Substitutional silicon on the phosphorus site in InP (indium phosphide) (charge -1, no free-carrier scattering, 1e20 defects/cm³) was studied in HSE06 (partly with r²SCAN force constants) + T-matrix and Boltzmann transport (remark: the same calculation in r2SCAN missed its lab check on dopants that give free carriers; the defect's scattering is probably a little low; the change in the bonds probably reaches beyond the atoms calculated), where its mean phonon-defect scattering rate τ⁻¹ at 0.5 THz from the force-constant perturbation VK alone equals 0.0039 ns⁻¹, its mean phonon-defect scattering rate τ⁻¹ at 1 THz from the force-constant perturbation VK alone equals 0.091 ns⁻¹, its mean phonon-defect scattering rate τ⁻¹ at 1.5 THz from the force-constant perturbation VK alone equals 1.6 ns⁻¹, its mean phonon-defect scattering rate τ⁻¹ at 2 THz from the force-constant perturbation VK alone equals 18 ns⁻¹ and its mean phonon-defect scattering rate τ⁻¹ at 3 THz from the force-constant perturbation VK alone equals 18 ns⁻¹. Within r²SCAN + T-matrix and Boltzmann transport, Au on In's site in ZnInGaO4 (R3m) (ordered model, charge +2, no free-carrier scattering, 1e20 defects/cm³) (remark: this method missed its lab check on dopants that give free carriers; the defect's scattering is probably a little low; the change in the bonds probably reaches beyond the atoms calculated; the real, disordered material conducts heat much less well) is found to have a mean phonon-defect scattering rate τ⁻¹ at 0.5 THz from the force-constant perturbation VK alone of 0.024 ns⁻¹, a mean phonon-defect scattering rate τ⁻¹ at 1 THz from the force-constant perturbation VK alone of 0.33 ns⁻¹, a mean phonon-defect scattering rate τ⁻¹ at 1.5 THz from the force-constant perturbation VK alone of 1.8 ns⁻¹, a mean phonon-defect scattering rate τ⁻¹ at 2 THz from the force-constant perturbation VK alone of 9.3 ns⁻¹, a mean phonon-defect scattering rate τ⁻¹ at 3 THz from the force-constant perturbation VK alone of 48 ns⁻¹ and a mean phonon-defect scattering rate τ⁻¹ at 4 THz from the force-constant perturbation VK alone of 86 ns⁻¹. Within PBEsol (partly with r²SCAN force constants) + T-matrix and Boltzmann transport, substitutional titanium on the silicon site in 4H-silicon carbide (4H polytype, quasi-cubic (k) Si site, neutral, 1e20 defects/cm³) (remark: the same calculation in r2SCAN missed its lab check; from a small supercell, whose images affect the defect strongly) is found to have a mean phonon-defect scattering rate τ⁻¹ at 2 THz from the force-constant perturbation VK alone of 0.21 ns⁻¹, a mean phonon-defect scattering rate τ⁻¹ at 3 THz from the force-constant perturbation VK alone of 1.1 ns⁻¹, a mean phonon-defect scattering rate τ⁻¹ at 4 THz from the force-constant perturbation VK alone of 3.7 ns⁻¹, a mean phonon-defect scattering rate τ⁻¹ at 6 THz from the force-constant perturbation VK alone of 36 ns⁻¹, a mean phonon-defect scattering rate τ⁻¹ at 8 THz from the force-constant perturbation VK alone of 87 ns⁻¹ and a mean phonon-defect scattering rate τ⁻¹ at 12 THz from the force-constant perturbation VK alone of 30 ns⁻¹. Within HSE06 (partly with r²SCAN force constants) + T-matrix and Boltzmann transport, substitutional beryllium on the boron site in c-boron nitride (charge -1, no free-carrier scattering, 1e20 defects/cm³) (remark: the same calculation in r2SCAN missed its lab check on dopants that give free carriers; the defect's scattering is probably a little low) is found to have a mean phonon-defect scattering rate τ⁻¹ at 3 THz from the force-constant perturbation VK alone of 0.013 ns⁻¹, a mean phonon-defect scattering rate τ⁻¹ at 4 THz from the force-constant perturbation VK alone of 0.042 ns⁻¹, a mean phonon-defect scattering rate τ⁻¹ at 6 THz from the force-constant perturbation VK alone of 0.23 ns⁻¹, a mean phonon-defect scattering rate τ⁻¹ at 8 THz from the force-constant perturbation VK alone of 0.80 ns⁻¹, a mean phonon-defect scattering rate τ⁻¹ at 12 THz from the force-constant perturbation VK alone of 6.6 ns⁻¹ and a mean phonon-defect scattering rate τ⁻¹ at 16 THz from the force-constant perturbation VK alone of 37 ns⁻¹.